compound  symmetry  system  functional  remark  result
Ti$_{2}$GaC  R3m  silicon substitutional on carbon (Si$_\text{C}$), site fraction 1/7  DFT-LDA  -  mean density of states in a window of roughly ±0.4 eV centred on E$_{F}$ 0.468 states/eV per atom
TiTa2Mo6  P-31m  -  DFT (PBEsol)  -  min. optical phonon freq. at Γ (imag. as negative) 118.0 cm⁻¹
Mg$_{2}$CoZn$_{3}$  R-3m  neutral magnesium antisite on the zinc site (Mg$_\text{Zn}$), 24-atom host supercell  r2SCAN meta-GGA  -  avg. 1NN radial relaxation around the defect (+ outward, − inward) 0.040 angstrom; greatest distance moved by any host atom 0.056 angstrom
Ba2Ag6As5  I4/mmm  (101) surface, 13.4 Å film  DFT (PBEsol)  -  calculated E$_{g}$ 0.0 eV
Ti2GeO6  C2/c  Ga substituting for Ge, 1 in 4  mBEEF  doubtful: it includes the strain energy of another functional's geometry  energy of substitution 2.3 eV
V$_{2}$Pd$_{3}$(110) slab  Cmcm  film thickness 8.9 Å  DFT (PBEsol)  -  electron work function 4.1 eV
Rb$_{2}$CaCdF$_{6}$  Fm-3m  neutral calcium self-interstitial (Ca$_\text{i}$), 40-atom host supercell  r2SCAN meta-GGA  -  greatest distance moved by any host atom 0.665 angstrom
Co$_{8}$In  I4/mmm  -  DFT (PBEsol)  without LO-TO splitting  highest Γ-point phonon frequency 301 cm⁻¹
Pt2AgAuGa4  Pm  -  DFT (PBEsol)  -  mean density of states in a window of roughly ±0.4 eV centred on E$_{F}$ 0.269 states/eV per atom; highest Γ-point phonon frequency of the simulation cell 225.9 cm⁻¹; energy relative to the composition-weighted average of PtAuGa$_{2}$ and PtAgGa$_{2}$ in their Pmc21 forms -2.957 meV atom⁻¹
chromium monoboride  Cmcm  -  r²SCAN+SOC  -  mean density of states in a window of roughly ±0.2 eV centred on E$_{F}$ 0.604 states/eV per atom
ordered PtSe$_{1.5}$Te$_{0.5}$  P1  -  HSE06+D3(BJ)  -  mean density of states in a window of roughly ±0.4 eV centred on E$_{F}$ 0.200 states/eV per atom
delafossite ScCuO$_{2}$  R-3m  calcium substitutional on scandium (Ca$_\text{Sc}$), site fraction 1/7  r2SCAN meta-GGA  -  lattice parameter along the a axis 3.248 angstrom; lattice parameter c 17.08 angstrom; mean dopant-site bond length (CN = 6) 2.301 angstrom; volumetric strain based on volume per atom 2.331 %
Rb2PdAgF6  I4/mmm  -  DFT-LDA  -  mean density of states in a window of roughly ±0.4 eV centred on E$_{F}$ 0.294 states/eV per atom
YCu$_{3}$Ga$_{2}$  Cmmm  silver substitutional on copper (Ag$_\text{Cu}$) (8-fold site), site fraction 1/18  HSE06 hybrid DFT  -  mean density of states in a window of roughly ±0.4 eV centred on E$_{F}$ 0.309 states/eV per atom
Nb$_{4}$AlC$_{2}$P  P-6m2  germanium substitutional on aluminum (Ge$_\text{Al}$), site fraction 1/4  rMS-RPBEl  doubtful: it includes the strain energy of another functional's geometry  energy of substitution 0.0 eV
BaZnAl3  I-4m2  (100) surface, 8.9 Å film  r²SCAN+SOC  doubtful: it includes the strain energy of another functional's geometry  surface energy 0.9 J/m^2
Au$_{3}$InSb$_{2}$(110) slab  I4/mmm  film thickness 8.4 Å  SOGGA  doubtful: it includes the strain energy of another functional's geometry  surface energy 0.5 J/m^2
SrHg2InSb  C2/m  -  HSE06 hybrid DFT  doubtful: it includes the strain energy of another functional's geometry  E$_{form}$ -0.4 eV/atom
chalcopyrite silver indium diselenide(110) slab  -  film thickness 10.7 Å  r2SCAN meta-GGA  -  ⟨d$_{NN}$⟩ 2.576 angstrom; z$_{max}$ − z$_{min}$ of the slab's atomic positions 9.740 angstrom; shortest interatomic distance 2.495 angstrom
Sc$_{3}$Ru$_{2}$Cu(110) slab  P4/mmm  film thickness 4.5 Å  r²SCAN+rVV10  -  mean density of states in a window of roughly ±0.2 eV centred on E$_{F}$ 0.829 states/eV per atom
Ca$_{2}$Pd$_{3}$Sb  P6$_{3}$/mmc  -  r2SCAN meta-GGA  -  mean density of states in a window of roughly ±0.4 eV centred on E$_{F}$ 0.474 states/eV per atom
AgAu$_{3}$Hg$_{4}$Se$_{2}$S$_{2}$  P1  -  DFT (PBEsol)  -  m$_{h}$* (harmonic average over directions) 0.225 mₑ; energy relative to the composition-weighted average of AgAu$_{3}$Hg$_{4}$S$_{4}$ and AgAu$_{3}$Hg$_{4}$Se$_{4}$ in their P-1 forms 0.918 meV atom⁻¹
ordered In$_{0.5}$Ga$_{0.5}$P$_{0.25}$As$_{0.75}$  Pm  selenium substitutional on phosphorus (Se$_\text{P}$), site fraction 1/4  r2SCAN meta-GGA  -  lattice parameter along the a axis 5.820 angstrom; b-axis length 4.171 angstrom; lattice parameter c 8.311 angstrom; mean dopant-site bond length (CN = 4) 2.635 angstrom; volumetric strain based on volume per atom 1.836 %
ordered W$_{0.75}$Mo$_{0.25}$S$_{1.5}$Te$_{0.5}$  P3m1  neutral sulfur vacancy (V$_\text{S}$) (site 2 of 6), supercell size: 36 atoms, reference: pure elements  MACE-MPA-0+D3(BJ) (machine-learned potential)  -  energy of formation 3.5 eV
W$_{4}$AlSe$_{8}$  F-43m  -  DFT (PBEsol)  -  mean density of states in a window of roughly ±0.4 eV centred on E$_{F}$ 0.557 states/eV per atom
Ni$_{3}$Au$_{2}$CuSn$_{6}$(10-10) slab  P-31m  film thickness 18.3 Å  DFT (PBEsol)  -  electron work function 4.6 eV
Rb$_{2}$CdFCl$_{3}$(100) slab  Immm  film thickness 11.1 Å  r²SCAN+D3(BJ)-ATM  -  surface energy 0.4 J/m^2
ZrTi2N  Cmmm  Sn substituting for Ti, 1 in 18  r2SCAN meta-GGA  -  lattice parameter along the a axis 4.668 angstrom; b-axis length 8.535 angstrom; lattice parameter c 3.070 angstrom; mean dopant-site bond length (CN = 2) 2.435 angstrom; volumetric strain based on volume per atom 0.980 %
MgPd6Ag5  C2/m  neutral Ag vacancy (site 1 of 3), 36-atom cell, from the pure elements  PET-MAD-S 1.6 (machine-learned potential)  -  energy of formation 1.5 eV
MnCuGa  -  film, in (11-20) orientation,, approximately 8 Å thick, with Li on the outermost Cu sites  DFT (PBEsol)  -  net magnetic moment μ 1.0 μ_B/atom
CoFe$_{2}$Se$_{4}$  C2/m  -  HSE06 hybrid DFT  -  mean density of states in a window of roughly ±0.2 eV centred on E$_{F}$ 0.241 states/eV per atom; spin polarisation near the Fermi level 95.94 %; largest local magnetic moment (spin contribution) 3.051 Bohr magnetons
SrPdAg  Imma  -  r2SCAN meta-GGA  -  cell volume per atom 22 Å³/atom